Relaxed structures from a DFT study of interstitial Be at the 90° Shockley partial in Si (Fd-3m)

They can include metastable forms and reference structures, such as a clean host or a free molecule. Learned potentials proposed many of the starting structures, and made any amorphous part.

The defect in the dipole's cell (BeSi576, charge +2), relaxed in r2SCAN:
577
Lattice="18.8433 -18.9121 -0.0004 21.0148 18.9121 -0.0003 0 0 15.3992" pbc="T T T"
Si 16.427 -13.018 0.029
Si 23.079 -12.994 0.043
Si 18.649 -12.223 0.028
Si 25.252 -12.16 0.041
Si 11.923 -9.859 0.022
Si 25.221 -9.827 -0.002
Si 7.476 -6.651 0.048
Si 9.708 -5.787 0.043
Si 35.488 0.342 0.043
Si 35.294 2.715 0.046
Si 32.929 6.647 0.036
Si 26.251 9.064 0.006
Si 21.787 9.843 0.001
Si 28.49 9.864 0.034
Si 15.169 12.166 0.039
Si 21.761 12.202 0.032
Si 17.35 12.969 0.033
Si 23.974 12.994 0.042
Si 21.004 -16.155 0.086
Si 16.509 -15.382 0.052
Si 9.699 -3.371 0.064
Si 31.761 -2.85 0.142
Si 5.072 -2.749 0.099
Si 37.834 -0.421 0.072
Si 8.645 2.897 0.128
Si 30.637 3.43 0.114
Si 4.337 3.566 0.094
Si 30.682 5.831 0.066
Si 17.267 15.313 0.088
Si 23.878 15.353 0.077
Si 19.427 16.152 0.061
Si 4.742 -0.394 0.249
Si 2.485 0.401 0.169
Si 9.094 0.619 0.527
Si 31.167 -0.606 0.59
Si 11.362 0.628 1.425
Si 28.958 -0.646 1.559
Si 15.746 -0.4 1.703
Si 19.889 -3.551 1.848
Si 13.15 -3.476 1.825
Si 28.601 -2.933 1.846
Si 15.45 -2.745 1.828
Si 22.354 -0.391 1.82
Si 18.009 0.388 1.777
Si 24.583 0.421 1.814
Si 18.28 2.737 1.83
Si 11.772 2.91 1.788
Si 13.986 3.594 1.811
Si 21.934 -9.857 1.922
Si 15.288 -9.846 1.922
Si 28.516 -9.8 1.879
Si 17.52 -9.063 1.916
Si 24.13 -9.053 1.918
Si 30.733 -6.793 1.883
Si 17.553 -6.7 1.88
Si 24.146 -6.712 1.886
Si 13.086 -5.858 1.878
Si 19.785 -5.909 1.88
Si 26.349 -5.949 1.872
Si 26.396 -3.618 1.851
Si 22.122 -2.744 1.851
Si 24.931 2.762 1.871
Si 20.515 3.541 1.851
Si 27.216 3.526 1.899
Si 14.048 5.933 1.852
Si 20.628 5.899 1.88
Si 27.313 5.894 1.917
Si 16.254 6.699 1.872
Si 22.858 6.696 1.894
Si 9.682 6.796 1.868
Si 16.279 9.044 1.909
Si 22.899 9.058 1.922
Si 11.9 9.803 1.88
Si 18.479 9.836 1.917
Si 25.129 9.847 1.937
Si 17.665 -16.157 1.982
Si 19.87 -15.362 1.994
Si 13.081 -13.023 1.961
Si 19.769 -13.006 1.959
Si 15.308 -12.218 1.951
Si 21.97 -12.21 1.959
Si 10.812 -9.029 1.952
Si 10.829 -6.623 1.955
Si 32.909 -5.983 1.965
Si 6.322 -5.885 1.977
Si 32.858 -3.651 2.033
Si 6.251 -3.513 2.009
Si 34.986 -2.773 2
Si 8.472 -2.649 2.023
Si 38.939 0.39 2.008
Si 31.93 2.682 2.027
Si 5.437 2.768 2.028
Si 34.16 3.516 1.983
Si 7.565 3.66 2.039
Si 7.504 5.991 1.972
Si 29.572 6.654 1.981
Si 29.602 9.051 1.966
Si 18.45 12.186 1.953
Si 25.112 12.217 1.962
Si 20.641 12.998 1.955
Si 20.538 15.355 1.989
Si 22.733 16.15 2
Si 1.366 -0.409 2.052
Si 34.561 -0.434 2.091
Si 5.815 0.423 2.191
Si 8.092 -0.311 2.385
Si 32.296 0.349 2.37
Si 12.376 -0.306 3.421
Si 28.012 0.324 3.534
Si 14.669 0.403 3.602
Si 12.028 -2.648 3.741
Si 19.069 -0.405 3.724
Si 25.728 -0.403 3.667
Si 14.991 2.748 3.729
Si 10.77 3.758 3.738
Si 18.633 -9.847 3.846
Si 25.219 -9.83 3.847
Si 14.168 -9.051 3.844
Si 20.848 -9.055 3.843
Si 27.417 -9.056 3.807
Si 14.197 -6.67 3.808
Si 20.878 -6.697 3.81
Si 27.42 -6.737 3.797
Si 29.639 -6.059 3.799
Si 16.451 -5.907 3.801
Si 23.092 -5.895 3.808
Si 29.644 -3.755 3.779
Si 16.548 -3.544 3.761
Si 23.189 -3.539 3.779
Si 18.809 -2.757 3.771
Si 25.408 -2.747 3.766
Si 21.318 0.405 3.754
Si 28.379 2.669 3.781
Si 21.592 2.755 3.781
Si 17.213 3.533 3.756
Si 23.847 3.554 3.8
Si 17.319 5.889 3.792
Si 23.96 5.915 3.823
Si 10.776 6.063 3.781
Si 12.994 6.738 3.783
Si 19.535 6.687 3.806
Si 26.21 6.69 3.844
Si 19.574 9.043 3.836
Si 12.999 9.059 3.806
Si 15.195 9.831 3.839
Si 21.785 9.845 3.847
Si 20.997 -16.155 3.925
Si 16.55 -15.352 3.91
Si 16.45 -12.992 3.881
Si 23.076 -12.996 3.89
Si 18.666 -12.207 3.88
Si 25.249 -12.163 3.889
Si 11.928 -9.849 3.875
Si 7.477 -6.648 3.9
Si 9.709 -5.788 3.892
Si 9.701 -3.372 3.912
Si 5.073 -2.746 3.941
Si 35.35 2.76 3.914
Si 30.709 3.393 3.926
Si 4.332 3.564 3.938
Si 30.71 5.809 3.903
Si 32.945 6.664 3.886
Si 26.251 9.068 3.865
Si 28.49 9.869 3.889
Si 15.17 12.167 3.88
Si 21.761 12.206 3.873
Si 17.347 12.988 3.875
Si 23.973 12.999 3.886
Si 17.253 15.34 3.91
Si 23.878 15.358 3.918
Si 19.426 16.155 3.92
Si 31.772 -2.883 3.97
Si 37.936 -0.403 3.975
Si 2.467 0.399 3.98
Si 35.673 0.403 3.975
Si 8.644 2.898 3.977
Si 4.731 -0.392 4.075
Si 31.332 -0.607 4.396
Si 9.096 0.621 4.375
Si 11.361 0.628 5.275
Si 29.086 -0.618 5.354
Si 15.738 -0.399 5.558
Si 17.997 0.392 5.635
Si 24.709 0.4 5.632
Si 11.771 2.911 5.638
Si 28.517 -9.799 5.729
Si 30.738 -6.789 5.732
Si 17.559 -6.693 5.732
Si 24.162 -6.697 5.736
Si 13.086 -5.855 5.729
Si 19.793 -5.903 5.731
Si 26.369 -5.929 5.718
Si 26.429 -3.592 5.691
Si 13.149 -3.475 5.677
Si 19.898 -3.545 5.699
Si 28.643 -2.898 5.678
Si 15.448 -2.745 5.679
Si 22.135 -2.739 5.701
Si 22.433 -0.393 5.661
Si 18.273 2.741 5.683
Si 24.97 2.75 5.71
Si 20.508 3.544 5.703
Si 27.269 3.483 5.719
Si 13.985 3.596 5.663
Si 14.047 5.936 5.705
Si 20.624 5.9 5.729
Si 16.255 6.695 5.72
Si 22.852 6.702 5.745
Si 9.682 6.797 5.718
Si 11.901 9.806 5.732
Si 17.7 -16.141 5.839
Si 19.896 -15.347 5.847
Si 13.094 -13.005 5.814
Si 19.786 -12.993 5.81
Si 15.323 -12.206 5.803
Si 21.984 -12.199 5.81
Si 15.295 -9.836 5.774
Si 21.945 -9.846 5.772
Si 17.527 -9.055 5.767
Si 10.815 -9.023 5.803
Si 24.141 -9.04 5.768
Si 10.829 -6.618 5.806
Si 32.919 -5.99 5.816
Si 6.319 -5.877 5.824
Si 35.007 -2.777 5.848
Si 34.193 3.537 5.837
Si 27.336 5.867 5.757
Si 7.503 5.992 5.821
Si 29.592 6.639 5.817
Si 16.283 9.037 5.753
Si 29.609 9.044 5.812
Si 22.897 9.064 5.77
Si 18.481 9.838 5.761
Si 25.124 9.857 5.785
Si 18.456 12.19 5.787
Si 25.11 12.225 5.809
Si 20.651 12.993 5.802
Si 20.556 15.347 5.83
Si 22.748 16.15 5.848
Si 32.871 -3.655 5.865
Si 6.25 -3.507 5.856
Si 8.472 -2.647 5.87
Si 1.437 -0.402 5.909
Si 39.055 0.415 5.868
Si 31.969 2.683 5.876
Si 5.432 2.768 5.875
Si 7.561 3.66 5.888
Si 34.669 -0.429 5.953
Si 5.806 0.422 6.028
Si 8.086 -0.31 6.226
Si 32.41 0.355 6.208
Si 12.369 -0.306 7.273
Si 28.157 0.326 7.382
Si 25.825 -0.408 7.53
Si 14.66 0.403 7.453
Si 27.431 -6.722 7.647
Si 29.651 -3.729 7.629
Si 16.552 -3.54 7.611
Si 23.207 -3.531 7.627
Si 18.814 -2.753 7.619
Si 25.435 -2.743 7.612
Si 12.025 -2.648 7.592
Si 19.089 -0.404 7.561
Si 21.351 0.403 7.581
Si 14.989 2.746 7.579
Si 28.421 2.679 7.642
Si 21.602 2.755 7.621
Si 17.21 3.536 7.609
Si 23.859 3.548 7.63
Si 10.767 3.759 7.589
Si 17.317 5.892 7.644
Si 10.774 6.065 7.633
Si 12.991 6.744 7.636
Si 16.465 -12.98 7.733
Si 23.083 -12.989 7.743
Si 18.679 -12.197 7.732
Si 25.256 -12.155 7.741
Si 11.933 -9.839 7.727
Si 18.642 -9.838 7.697
Si 25.227 -9.82 7.698
Si 14.173 -9.045 7.695
Si 20.857 -9.048 7.694
Si 27.426 -9.045 7.657
Si 14.2 -6.665 7.659
Si 20.888 -6.69 7.66
Si 7.474 -6.644 7.744
Si 29.653 -6.041 7.65
Si 16.454 -5.903 7.652
Si 23.104 -5.887 7.658
Si 9.707 -5.785 7.742
Si 23.963 5.911 7.662
Si 19.534 6.687 7.654
Si 26.213 6.687 7.674
Si 32.958 6.676 7.738
Si 19.577 9.041 7.68
Si 12.997 9.068 7.661
Si 26.252 9.067 7.703
Si 15.203 9.816 7.684
Si 21.787 9.845 7.697
Si 28.488 9.873 7.728
Si 15.191 12.146 7.717
Si 21.766 12.203 7.723
Si 17.366 12.972 7.718
Si 23.977 12.998 7.738
Si 17.289 15.321 7.741
Si 21.008 -16.149 7.783
Si 16.576 -15.337 7.764
Si 9.697 -3.369 7.763
Si 31.805 -2.909 7.825
Si 5.078 -2.745 7.793
Si 38.036 -0.4 7.8
Si 2.511 0.409 7.841
Si 35.816 0.429 7.776
Si 35.382 2.773 7.762
Si 8.64 2.899 7.827
Si 30.743 3.404 7.77
Si 4.341 3.571 7.793
Si 30.726 5.822 7.752
Si 23.886 15.357 7.768
Si 19.456 16.149 7.76
Si 4.757 -0.389 7.933
Si 9.083 0.62 8.225
Si 31.461 -0.611 8.267
Si 11.352 0.627 9.125
Si 29.094 -0.643 9.336
Si 15.74 -0.399 9.4
Si 13.148 -3.474 9.526
Si 19.905 -3.542 9.547
Si 28.635 -2.924 9.55
Si 15.447 -2.744 9.527
Si 22.145 -2.736 9.549
Si 22.444 -0.39 9.497
Si 18.002 0.391 9.471
Si 24.725 0.402 9.465
Si 18.278 2.74 9.528
Si 24.965 2.754 9.547
Si 11.768 2.908 9.488
Si 20.514 3.545 9.546
Si 27.252 3.505 9.548
Si 13.982 3.593 9.511
Si 15.299 -9.831 9.625
Si 21.947 -9.844 9.625
Si 28.521 -9.789 9.582
Si 17.531 -9.052 9.618
Si 24.144 -9.038 9.62
Si 30.741 -6.761 9.593
Si 17.562 -6.69 9.581
Si 24.165 -6.696 9.589
Si 13.085 -5.855 9.579
Si 19.796 -5.9 9.58
Si 26.374 -5.931 9.573
Si 26.415 -3.598 9.552
Si 14.047 5.931 9.552
Si 20.626 5.903 9.577
Si 27.327 5.883 9.592
Si 16.253 6.697 9.575
Si 22.857 6.698 9.589
Si 29.579 6.663 9.647
Si 9.684 6.804 9.57
Si 16.283 9.04 9.61
Si 22.898 9.06 9.619
Si 11.9 9.826 9.588
Si 18.487 9.823 9.608
Si 25.127 9.85 9.632
Si 18.469 12.168 9.629
Si 17.701 -16.142 9.699
Si 19.897 -15.345 9.704
Si 13.107 -12.994 9.666
Si 19.787 -12.991 9.665
Si 15.333 -12.199 9.655
Si 21.985 -12.197 9.663
Si 10.813 -9.021 9.653
Si 10.828 -6.617 9.657
Si 32.945 -6.028 9.655
Si 6.32 -5.881 9.676
Si 32.934 -3.705 9.691
Si 6.249 -3.51 9.71
Si 35.057 -2.803 9.674
Si 8.469 -2.647 9.724
Si 34.867 -0.437 9.707
Si 39.098 0.419 9.717
Si 31.991 2.726 9.733
Si 5.437 2.771 9.73
Si 34.22 3.55 9.69
Si 7.565 3.664 9.741
Si 7.506 5.997 9.673
Si 29.603 9.059 9.651
Si 25.11 12.22 9.66
Si 20.657 12.987 9.652
Si 20.567 15.341 9.678
Si 22.757 16.149 9.698
Si 1.466 -0.4 9.76
Si 5.806 0.424 9.895
Si 32.697 0.454 10.038
Si 8.085 -0.31 10.086
Be 31.034 -1.005 10.505
Si 12.37 -0.305 11.12
Si 14.665 0.403 11.299
Si 28.093 0.355 11.327
Si 12.025 -2.647 11.442
Si 19.08 -0.404 11.4
Si 25.779 -0.408 11.388
Si 21.336 0.405 11.41
Si 14.991 2.746 11.427
Si 10.769 3.758 11.439
Si 18.635 -9.846 11.548
Si 25.237 -9.806 11.55
Si 14.166 -9.052 11.546
Si 20.852 -9.051 11.545
Si 27.439 -9.02 11.511
Si 14.197 -6.67 11.509
Si 20.884 -6.693 11.51
Si 27.451 -6.688 11.507
Si 29.677 -5.977 11.518
Si 16.451 -5.907 11.5
Si 23.1 -5.889 11.509
Si 29.672 -3.636 11.53
Si 16.55 -3.543 11.458
Si 23.203 -3.533 11.481
Si 18.811 -2.755 11.463
Si 25.432 -2.744 11.48
Si 28.37 2.71 11.467
Si 21.601 2.755 11.467
Si 17.213 3.534 11.455
Si 23.859 3.549 11.476
Si 17.32 5.89 11.494
Si 23.963 5.911 11.51
Si 10.776 6.063 11.481
Si 12.995 6.737 11.481
Si 19.536 6.688 11.506
Si 26.214 6.684 11.524
Si 19.575 9.045 11.537
Si 13.001 9.058 11.504
Si 15.2 9.824 11.544
Si 21.788 9.843 11.548
Si 21.009 -16.15 11.638
Si 16.554 -15.353 11.624
Si 16.452 -12.995 11.588
Si 23.087 -12.984 11.594
Si 18.669 -12.205 11.585
Si 25.261 -12.145 11.592
Si 11.928 -9.846 11.577
Si 7.475 -6.648 11.597
Si 9.706 -5.786 11.593
Si 9.697 -3.37 11.614
Si 31.898 -2.884 11.627
Si 5.074 -2.747 11.648
Si 38.087 -0.407 11.646
Si 35.884 0.402 11.611
Si 35.358 2.734 11.628
Si 30.671 3.451 11.586
Si 4.343 3.573 11.645
Si 30.698 5.849 11.573
Si 32.941 6.666 11.583
Si 26.251 9.064 11.554
Si 28.489 9.867 11.581
Si 15.184 12.159 11.592
Si 21.764 12.201 11.578
Si 17.377 12.938 11.558
Si 23.975 12.997 11.59
Si 17.311 15.273 11.573
Si 23.881 15.356 11.625
Si 19.465 16.139 11.608
Si 2.487 0.404 11.719
Si 8.643 2.897 11.678
Si 4.743 -0.392 11.798
Si 9.089 0.619 12.078
Si 32.513 -0.595 12.255
Si 11.358 0.627 12.976
Si 15.742 -0.399 13.248
Si 22.395 -0.395 13.334
Si 18.004 0.39 13.318
Si 24.653 0.407 13.311
Si 11.772 2.909 13.337
Si 28.518 -9.798 13.429
Si 30.734 -6.79 13.437
Si 17.546 -6.71 13.43
Si 24.173 -6.681 13.438
Si 13.084 -5.856 13.428
Si 19.781 -5.915 13.428
Si 26.383 -5.897 13.429
Si 19.889 -3.553 13.393
Si 26.464 -3.55 13.414
Si 13.149 -3.475 13.375
Si 15.448 -2.745 13.376
Si 22.125 -2.745 13.396
Si 34.713 -0.594 13.354
Si 28.918 -0.434 13.355
Si 18.279 2.739 13.377
Si 24.951 2.753 13.401
Si 20.514 3.544 13.395
Si 27.243 3.498 13.419
Si 13.986 3.593 13.36
Si 14.049 5.931 13.402
Si 20.627 5.901 13.428
Si 27.324 5.877 13.449
Si 16.256 6.695 13.424
Si 22.857 6.698 13.44
Si 9.683 6.798 13.417
Si 11.901 9.804 13.426
Si 17.693 -16.151 13.55
Si 19.784 -12.996 13.514
Si 15.273 -12.26 13.501
Si 21.983 -12.197 13.513
Si 15.269 -9.874 13.473
Si 21.949 -9.842 13.473
Si 17.506 -9.079 13.467
Si 10.811 -9.025 13.503
Si 24.147 -9.028 13.469
Si 10.827 -6.62 13.506
Si 32.91 -5.986 13.518
Si 6.32 -5.883 13.527
Si 35.082 -2.89 13.505
Si 28.68 -2.792 13.453
Si 34.066 3.402 13.527
Si 34.045 5.817 13.506
Si 7.505 5.992 13.522
Si 29.58 6.644 13.511
Si 16.283 9.038 13.463
Si 29.603 9.046 13.507
Si 22.898 9.06 13.471
Si 18.482 9.834 13.468
Si 25.127 9.85 13.483
Si 18.457 12.185 13.502
Si 25.11 12.219 13.512
Si 20.651 12.987 13.508
Si 20.552 15.341 13.541
Si 19.89 -15.351 13.553
Si 32.894 -3.647 13.627
Si 6.249 -3.512 13.562
Si 8.469 -2.648 13.575
Si 1.421 -0.406 13.641
Si 39.028 0.403 13.618
Si 31.721 2.666 13.568
Si 5.436 2.768 13.58
Si 7.565 3.661 13.59
Si 22.743 16.147 13.557
Si 5.807 0.422 13.748
Si 31.087 0.37 13.824
Si 8.087 -0.311 13.937
Si 12.376 -0.306 14.971
Si 14.67 0.402 15.15
Si 27.8 0.375 15.229
Si 16.448 -5.91 15.349
Si 16.548 -3.546 15.308
Si 23.179 -3.547 15.327
Si 18.809 -2.758 15.315
Si 25.395 -2.752 15.326
Si 12.028 -2.648 15.291
Si 19.075 -0.407 15.252
Si 25.591 -0.399 15.28
Si 21.328 0.404 15.271
Si 14.993 2.746 15.278
Si 21.596 2.755 15.32
Si 17.216 3.533 15.307
Si 23.852 3.55 15.333
Si 10.77 3.758 15.288
Si 17.321 5.889 15.345
Si 10.776 6.063 15.33
Si 12.994 6.737 15.33
Si 18.623 -9.86 15.395
Si 14.161 -9.059 15.393
Si 20.84 -9.063 15.391
Si 27.418 -9.053 15.356
Si 14.194 -6.675 15.356
Si 20.871 -6.705 15.357
Si 27.419 -6.734 15.35
Si 29.637 -6.059 15.351
Si 23.085 -5.9 15.357
Si 29.651 -3.754 15.351
Si 28.307 2.697 15.38
Si 23.962 5.912 15.363
Si 19.537 6.687 15.357
Si 26.212 6.686 15.38
Si 19.575 9.044 15.39
Si 12.998 9.058 15.354
Si 15.194 9.83 15.387
